Calculated properties

An O atom (neighbours Ga at 1.87 Å (which has 4 O), In at 2.08 Å (5 O), In at 2.11 Å (5 O)) in amorphous In-Ga oxide (In:Ga = 1:2) (defect-free, quenched sample 8, 1 eV broadening, energy scale calibrated to ZnO's measured peak) was studied in LAK with a full core hole on r2SCAN geometries (remark: such values missed their lab check; a learned potential made the glass), where its O K-edge XAS peak position (5th of 5 peaks) equals 544.0 eV.
An O atom (neighbours Zn at 2.02 Å (which has 4 O), Zn at 2.02 Å (4 O), In at 2.08 Å (5 O), In at 2.10 Å (5 O); 2.67 Å from the defect) at an O vacancy (charge +2; the missing O was bonded to 4 In; nearest metals In at 2.0 Å, In at 2.3 Å, In at 2.4 Å, In at 2.4 Å and Ga at 3.3 Å) in amorphous InGaZnO_x (In/Ga/Zn molar ratio 3/1/2) (broadened by 1 eV, energy scale aligned to the experimental peak of ZnO) was studied in r2SCAN with half a core hole (remark: such values missed their lab check; a learned potential made the glass; includes a lasting rearrangement of the glass), where its O K-edge XAS peak position (5th of 5 peaks) equals 543.3 eV.
An O atom (neighbours Ga at 1.83 Å (which has 4 O), Ga at 1.91 Å (4 O), Zn at 2.00 Å (5 O); 2.59 Å from the defect) at an O vacancy (charge 0; the missing O was bonded to 3 Ga; nearest metals Ga at 1.5 Å, Ga at 1.8 Å, Ga at 2.4 Å, Zn at 3.2 Å and Ga at 3.5 Å) in amorphous ternary oxide containing gallium and zinc in a mole ratio of 5 to 1 (broadened by 1 eV, energy scale aligned to the experimental peak of ZnO) was studied in r2SCAN with a full core hole (remark: such values missed their lab check; a learned potential made the glass), where its O K-edge XAS peak position (5th of 5 peaks) equals 547.3 eV.
An O atom (neighbours Ga at 1.83 Å (which has 4 O), Zn at 1.89 Å (3 O), In at 2.11 Å (5 O); 3.67 Å from the defect) at an O vacancy (charge +2; the missing O was bonded to 1 In and 2 Zn; nearest metals Zn at 2.0 Å, Zn at 2.4 Å, In at 2.7 Å, Ga at 3.1 Å and Ga at 3.5 Å) in amorphous InGaZnO_x (In/Ga/Zn molar ratio 1/1/2) (broadened by 1 eV, energy scale aligned to the experimental peak of ZnO) was studied in LAK with a full core hole on r2SCAN geometries (remark: such values missed their lab check; a learned potential made the glass), where its O K-edge XAS peak position (5th of 5 peaks) equals 542.6 eV.
An O atom (neighbours Ga at 1.82 Å (which has 4 O), In at 2.13 Å (6 O), In at 2.19 Å (6 O); 3.36 Å from the defect) at an O vacancy (charge +2; the missing O was bonded to 1 In and 2 Ga; nearest metals In at 2.3 Å, Ga at 2.3 Å, Ga at 2.4 Å, In at 2.9 Å and In at 3.4 Å) in amorphous InGaZnO_x (In/Ga/Zn molar ratio 3/2/1) (broadened by 1 eV, energy scale aligned to the experimental peak of ZnO) was studied in r2SCAN with a full core hole (remark: such values missed their lab check; a learned potential made the glass; includes a lasting rearrangement of the glass), where its O K-edge XAS peak position (5th of 5 peaks) equals 544.5 eV.
An O atom (neighbours Ga at 1.85 Å (which has 4 O), Zn at 1.91 Å (4 O), In at 2.23 Å (5 O), In at 2.24 Å (6 O); 3.13 Å from the defect) at an O vacancy (charge +2; the missing O was bonded to 1 In and 2 Ga; nearest metals Ga at 1.7 Å, Ga at 2.2 Å, In at 2.3 Å, Zn at 3.1 Å and In at 3.3 Å) in amorphous InGaZnO_x (In/Ga/Zn molar ratio 2/1/1) (broadened by 1 eV, energy scale aligned to the experimental peak of ZnO) was studied in r2SCAN with half a core hole (remark: such values missed their lab check; a learned potential made the glass; includes a lasting rearrangement of the glass), where its O K-edge XAS peak position (5th of 6 peaks) equals 543.3 eV and its O K-edge XAS peak position (6th of 6 peaks) equals 546.2 eV.
An O atom (neighbours Ga at 1.89 Å (which has 4 O), Zn at 1.97 Å (3 O), Zn at 2.06 Å (4 O), Zn at 2.28 Å (5 O); 2.22 Å from the defect) at an O vacancy (charge +2; the missing O was bonded to 4 Zn; nearest metals Zn at 2.1 Å, Zn at 2.4 Å, Zn at 2.6 Å, Zn at 3.0 Å and Ga at 3.2 Å) in amorphous ternary oxide containing gallium and zinc in a mole ratio of 1 to 5 (broadened by 1 eV, energy scale aligned to the experimental peak of ZnO) was studied in LAK with a full core hole on r2SCAN geometries (remark: such values missed their lab check; a learned potential made the glass; includes a lasting rearrangement of the glass), where its O K-edge XAS peak position (5th of 5 peaks) equals 545.3 eV.
Within r2SCAN with half a core hole, an O atom (neighbours Zn at 1.93 Å (which has 5 O), In at 2.13 Å (5 O), In at 2.23 Å (6 O), In at 2.61 Å (6 O)) in amorphous In-Ga-Zn oxide (In:Ga:Zn = 2:2:1) (defect-free, quenched sample 8, 1 eV broadening, energy scale calibrated to ZnO's measured peak) (remark: such values missed their lab check; a learned potential made the glass) is found to have an O K-edge XAS peak position (5th of 6 peaks) of 543.1 eV and an O K-edge XAS peak position (6th of 6 peaks) of 546.1 eV.
Within LAK with a full core hole on r2SCAN geometries, an O atom (neighbours Ga at 1.90 Å (which has 4 O), Ga at 1.98 Å (4 O), Ga at 2.01 Å (4 O); 1.87 Å from the defect) at an O vacancy (charge +2; the missing O was bonded to 3 Ga; nearest metals Ga at 1.8 Å, Ga at 1.9 Å, Ga at 3.3 Å, Ga at 3.5 Å and Ga at 3.6 Å) in amorphous ternary oxide containing indium and gallium in a mole ratio of 1 to 5 (broadened by 1 eV, energy scale aligned to the experimental peak of ZnO) (remark: such values missed their lab check; a learned potential made the glass; includes a lasting rearrangement of the glass) is found to have an O K-edge XAS peak position (5th of 5 peaks) of 546.4 eV.